First-principles data

With PBE, we obtain for ZnMnPI in Cm ((010)-plane biaxial strain: +2.25%, cell clamped out of plane) a mean distance to the nearest neighbour of 2.446 Å, a shortest distance from P to its first shell of neighbours of 2.264 Å and a longest distance from P to its first shell of neighbours of 2.438 Å.